{"compound": "Rb2RuF8 (rubidium ruthenium fluoride)", "space_group": "C2/m", "method": "r²SCAN shifted to the HSE06 gap", "refractive index extrapolated to infinite wavelength": 1.52, "clamped-ion dielectric permittivity ε(∞)": 2.32, "real part of the complex refractive index at 589 nm": 1.55, "long-wavelength Δn": 0.119, "589 nm birefringence": 0.143, "ν_d": 23}
{"compound": "manganese(III) oxychloride (MnOCl)", "space_group": "P2_1/m", "method": "r²SCAN+U+rVV10 shifted to the HSE06 gap", "refractive index extrapolated to infinite wavelength": 2.11, "clamped-ion dielectric permittivity ε(∞)": 4.44, "real part of the complex refractive index at 589 nm": 2.28, "long-wavelength Δn": 0.400, "589 nm birefringence": 0.500, "direct absorption onset at α = 1 μm⁻¹ [eV]": 2.36}
{"compound": "Na3VBr6 (sodium vanadium bromide)", "space_group": "C2", "method": "r²SCAN+U+rVV10 shifted to the HSE06 gap", "refractive index extrapolated to infinite wavelength": 1.80, "clamped-ion dielectric permittivity ε(∞)": 3.25, "real part of the complex refractive index at 589 nm": 1.86, "long-wavelength Δn": 0.006, "589 nm birefringence": 0.005, "ν_d": 15}
{"compound": "YBaBSe4", "space_group": "P2_1/m", "method": "r²SCAN+rVV10 shifted to the HSE06 gap", "refractive index extrapolated to infinite wavelength": 2.51, "clamped-ion dielectric permittivity ε(∞)": 6.28, "real part of the complex refractive index at 589 nm": 2.66, "long-wavelength Δn": 0.073, "589 nm birefringence": 0.091, "direct absorption onset at α = 1 μm⁻¹ [eV]": 3.06}
{"compound": "ScPaSe4", "space_group": "C2/m", "method": "r²SCAN+rVV10 shifted to the HSE06 gap", "refractive index extrapolated to infinite wavelength": 2.68, "clamped-ion dielectric permittivity ε(∞)": 7.20, "real part of the complex refractive index at 589 nm": 3.03, "long-wavelength Δn": 0.406, "589 nm birefringence": 0.628, "direct absorption onset at α = 1 μm⁻¹ [eV]": 2.28}
{"compound": "Rb3Hg2F9 (rubidium mercury fluoride)", "space_group": "P-3m1", "method": "r²SCAN shifted to the HSE06 gap", "refractive index extrapolated to infinite wavelength": 3.79, "clamped-ion dielectric permittivity ε(∞)": 14.4, "real part of the complex refractive index at 589 nm": 0.44, "long-wavelength Δn": 1.197, "589 nm birefringence": 0.313, "direct absorption onset at α = 1 μm⁻¹ [eV]": 0.47}
{"compound": "MnSr2TeO6", "space_group": "I4/m", "method": "r²SCAN+U shifted to the HSE06 gap", "refractive index extrapolated to infinite wavelength": 1.97, "clamped-ion dielectric permittivity ε(∞)": 3.87, "real part of the complex refractive index at 589 nm": 2.02, "long-wavelength Δn": 0.034, "589 nm birefringence": 0.038, "direct absorption onset at α = 1 μm⁻¹ [eV]": 3.37}
{"compound": "K2AcBiS4 (potassium actinium bismuth sulfide)", "space_group": "P2/m", "method": "r²SCAN+rVV10 shifted to the HSE06 gap", "refractive index extrapolated to infinite wavelength": 2.40, "clamped-ion dielectric permittivity ε(∞)": 5.75, "real part of the complex refractive index at 589 nm": 2.58, "long-wavelength Δn": 0.191, "589 nm birefringence": 0.266, "ν_d": 9.6}
{"compound": "MgGaAlO4", "space_group": "P4122", "method": "r²SCAN shifted to the HSE06 gap", "refractive index extrapolated to infinite wavelength": 1.74, "clamped-ion dielectric permittivity ε(∞)": 3.04, "real part of the complex refractive index at 589 nm": 1.76, "long-wavelength Δn": 0.001, "589 nm birefringence": 0.001, "ν_d": 60}
{"compound": "EuLu2O4 (europium lutetium oxide)", "space_group": "Pnma", "method": "r²SCAN shifted to the HSE06 gap", "refractive index extrapolated to infinite wavelength": 2.14, "clamped-ion dielectric permittivity ε(∞)": 4.56, "real part of the complex refractive index at 589 nm": 2.64, "long-wavelength Δn": 0.239, "589 nm birefringence": 1.293, "direct absorption onset at α = 1 μm⁻¹ [eV]": 2.06}
{"compound": "PaI4Cl", "space_group": "I4/m", "method": "r²SCAN shifted to the HSE06 gap + spin-orbit coupling", "refractive index extrapolated to infinite wavelength": 2.19, "clamped-ion dielectric permittivity ε(∞)": 4.79, "real part of the complex refractive index at 589 nm": 2.50, "long-wavelength Δn": 0.331, "589 nm birefringence": 0.469, "direct absorption onset at α = 1 μm⁻¹ [eV]": 2.21}
{"compound": "CeV2O9I", "space_group": "Pbcm", "method": "r²SCAN shifted to the HSE06 gap", "refractive index extrapolated to infinite wavelength": 2.22, "clamped-ion dielectric permittivity ε(∞)": 4.94, "real part of the complex refractive index at 589 nm": 1.78, "long-wavelength Δn": 0.196, "589 nm birefringence": 0.539, "direct absorption onset at α = 1 μm⁻¹ [eV]": 1.76}
{"compound": "AuSbSe2", "space_group": "R-3m", "method": "r²SCAN+rVV10 shifted to the HSE06 gap", "refractive index extrapolated to infinite wavelength": 3.48, "clamped-ion dielectric permittivity ε(∞)": 12.1, "real part of the complex refractive index at 589 nm": 4.91, "long-wavelength Δn": 0.316, "589 nm birefringence": 0.311, "direct absorption onset at α = 1 μm⁻¹ [eV]": 1.84}
{"compound": "KMg3AlSi3O12H2", "space_group": "P1", "method": "r²SCAN shifted to the HSE06 gap", "refractive index extrapolated to infinite wavelength": 1.56, "clamped-ion dielectric permittivity ε(∞)": 2.43, "real part of the complex refractive index at 589 nm": 1.57, "long-wavelength Δn": 0.009, "589 nm birefringence": 0.009, "ν_d": 78, "experiment": "KMg3AlSi3O12H2 (phlogopite, C2/m): refractive index = 1.6 (at 589 nm); KMg3AlSi3O12H2 (phlogopite, C2/m): size of the birefringence = 0.044"}
{"compound": "TlBiMnCl6 (thallium bismuth manganese chloride)", "space_group": "P-31c", "method": "r²SCAN+U+rVV10 shifted to the HSE06 gap", "refractive index extrapolated to infinite wavelength": 1.95, "clamped-ion dielectric permittivity ε(∞)": 3.80, "real part of the complex refractive index at 589 nm": 2.02, "long-wavelength Δn": 0.031, "589 nm birefringence": 0.035, "ν_d": 20}
{"compound": "La2NBr2F", "space_group": "Ibam", "method": "r²SCAN shifted to the HSE06 gap", "refractive index extrapolated to infinite wavelength": 2.12, "clamped-ion dielectric permittivity ε(∞)": 4.49, "real part of the complex refractive index at 589 nm": 2.18, "long-wavelength Δn": 0.060, "589 nm birefringence": 0.070, "ν_d": 25}
{"compound": "CsNa2VO4", "space_group": "I-42m", "method": "r²SCAN shifted to the HSE06 gap", "refractive index extrapolated to infinite wavelength": 1.76, "clamped-ion dielectric permittivity ε(∞)": 3.10, "real part of the complex refractive index at 589 nm": 1.79, "long-wavelength Δn": 0.007, "589 nm birefringence": 0.007, "ν_d": 32}
{"compound": "Li5PS4Cl2", "space_group": "Amm2", "method": "r²SCAN shifted to the HSE06 gap", "refractive index extrapolated to infinite wavelength": 1.95, "clamped-ion dielectric permittivity ε(∞)": 3.82, "real part of the complex refractive index at 589 nm": 2.00, "long-wavelength Δn": 0.027, "589 nm birefringence": 0.032, "ν_d": 27}
{"compound": "Na3NpO6H2", "space_group": "Fdd2", "method": "r²SCAN shifted to the HSE06 gap", "refractive index extrapolated to infinite wavelength": 1.76, "clamped-ion dielectric permittivity ε(∞)": 3.10, "real part of the complex refractive index at 589 nm": 1.80, "long-wavelength Δn": 0.118, "589 nm birefringence": 0.125, "ν_d": 26}
{"compound": "KPtPaTe3 (potassium platinum protactinium telluride)", "space_group": "Cmcm", "method": "r²SCAN+rVV10 shifted to the HSE06 gap", "refractive index extrapolated to infinite wavelength": 3.27, "clamped-ion dielectric permittivity ε(∞)": 10.7, "real part of the complex refractive index at 589 nm": 3.06, "long-wavelength Δn": 0.695, "589 nm birefringence": 0.748, "direct absorption onset at α = 1 μm⁻¹ [eV]": 1.17}
{"compound": "gallium(III) molybdate (Ga2Mo3O12)", "space_group": "Pbcn", "method": "r²SCAN shifted to the HSE06 gap", "refractive index extrapolated to infinite wavelength": 1.89, "clamped-ion dielectric permittivity ε(∞)": 3.58, "real part of the complex refractive index at 589 nm": 1.94, "long-wavelength Δn": 0.008, "589 nm birefringence": 0.009, "ν_d": 29}
{"compound": "SrZnNiF6 (strontium zinc nickel fluoride)", "space_group": "P-31c", "method": "r²SCAN+U shifted to the HSE06 gap", "refractive index extrapolated to infinite wavelength": 1.48, "clamped-ion dielectric permittivity ε(∞)": 2.18, "real part of the complex refractive index at 589 nm": 1.48, "long-wavelength Δn": 0.008, "589 nm birefringence": 0.008, "ν_d": 81}
{"compound": "RbTl2GeS3", "space_group": "C2/m", "method": "r²SCAN+rVV10 shifted to the HSE06 gap", "refractive index extrapolated to infinite wavelength": 2.46, "clamped-ion dielectric permittivity ε(∞)": 6.04, "real part of the complex refractive index at 589 nm": 2.68, "long-wavelength Δn": 0.052, "589 nm birefringence": 0.093, "direct absorption onset at α = 1 μm⁻¹ [eV]": 2.52}
{"compound": "LiSnBr3 (lithium tin bromide)", "space_group": "Cmc2_1", "method": "r²SCAN+rVV10 shifted to the HSE06 gap", "refractive index extrapolated to infinite wavelength": 2.05, "clamped-ion dielectric permittivity ε(∞)": 4.21, "real part of the complex refractive index at 589 nm": 2.15, "long-wavelength Δn": 0.070, "589 nm birefringence": 0.080, "ν_d": 14}